Simulation summary

crystal & space group & system & theory & remark & magnetization M [μB per atom] & experiment \\
\hline
Ti$_{2}$CuRuNi$_{2}$Al$_{2}$ & P4mm & superlattice with 1/1 periodicity & DFT (LDA) & - & 0.00 & - \\
Ba$_{2}$TiRuO$_{6}$ & P4/mmm & - & DFT (PBEsol) & - & 0.03 & - \\
Mn$_{2}$RhCo & Fm-3m & - & DFT (PBE) & - & 2.01 & - \\
BaSrMn2O6 & P-6m2 & 1 + 1 superlattice & DFT (PBE) & - & 0.60 & - \\
VSnSe$_{2}$S$_{2}$ & P-3m1 & superlattice with 4/4 periodicity & PBE+D3(BJ) & - & 0.18 & - \\
Ti$_{2}$NbVCr$_{2}$N$_{6}$ & P3m1 & superlattice with 1/1 periodicity & DFT (r2SCAN) & - & 0.49 & - \\
fcc nickel & - & - & DFT (r2SCAN) & - & 0.72 & saturation moment per atom = 0.61 μB (fcc) \\
WVSe$_{2}$Te$_{2}$ & P3m1 & - & PBE+D3(BJ) & - & 0.14 & - \\
Fe₂MnNiB₄ & Pm & (1,1) superlattice & DFT (r2SCAN) & - & 0.47 & - \\
Ag₂SrEuAs₂ & P3̄m1 & - & rSCAN & - & 1.17 & - \\
Mn$_{2}$Fe$_{2}$Pt$_{2}$CoNi & Pm & superlattice with 1/1 periodicity & DFT (PBEsol) & - & 1.75 & - \\
Mn$_{3}$InC & Pm-3m & - & DFT (LDA) & - & 0.78 & - \\
VTe$_{2}$ (vanadium(IV) telluride) & - & ultrathin sheet, parallel bilayer, Te-on-Te stacking & WC & - & 0.33 & - \\
NiPtFe$_{2}$ & P4/mmm & superlattice with 3/3 periodicity & RPBE & - & 1.66 & - \\
ZrCrCN & P3m1 & - & HSE03 & - & 0.66 & - \\
L10 NiPd & - & superlattice with 1/1 periodicity & DFT (PBE) & - & 0.53 & - \\
VS$_{2}$ (vanadium(IV) sulfide) & - & ultrathin sheet & DFT (LDA) & - & 0.00 & - \\
CoO$_{2}$ (cobalt(IV) oxide) & - & ultrathin sheet, bilayer, 180° twist, O on top of O & HSE03 & - & 0.33 & - \\
MnFeNi & I4mm & - & DFT (PBE) & not the ground state; doubtful: the run may have ended in a false, metastable or unconverged electronic or spin state & 1.28 & - \\
As2FeGaO6 & R3m & - & HSE03 & not the ground state & 0.50 & - \\
MnPtTeSe & Pmma & superlattice with 1/1 periodicity & DFT (PBE) & not the ground state & 0.82 & - \\
VSSe & - & sheet, two layers, turned 180°, Se over Se & LDA (VWN) & - & 0.00 & - \\
BaSrTiRuO$_{6}$ & P4/mmm & superlattice with 2/2 periodicity & DFT (PBE) & doubtful: the k-mesh, or the interpolation on it, may be too coarse & 0.11 & - \\
CoPtNi & P3m1 & - & SCAN & - & 0.94 & - \\
Ag$_{4}$CoCuSn$_{2}$ & Pm & superlattice with 2/2 periodicity & DFT (LDA) & - & 0.15 & - \\
rutile vanadium(IV) oxide & P4$_{2}$/mnm & - & SCAN & - & 0.33 & - \\
Fe$_{2}$SeTe & P-6m2 & - & DFT (PBE) & - & 1.12 & - \\
MoVSe$_{4}$ & P-6m2 & - & DFT (r2SCAN) & - & 0.17 & - \\
CoNiCu & P3m1 & - & DFT (PBE) & - & 0.74 & - \\
MnCdSn$_{2}$N$_{2}$P$_{2}$ & P3m1 & superlattice with 2/2 periodicity & DFT (PBEsol) & - & 0.30 & - \\
ZrTiCr$_{2}$N$_{4}$ & P4/mmm & superlattice with 1/1 periodicity & DFT (PBE) & - & 0.67 & - \\
Sc$_{2}$TaNbRu$_{2}$Fe$_{2}$ & P4mm & superlattice with 1/1 periodicity & DFT (r2SCAN) & - & 0.07 & - \\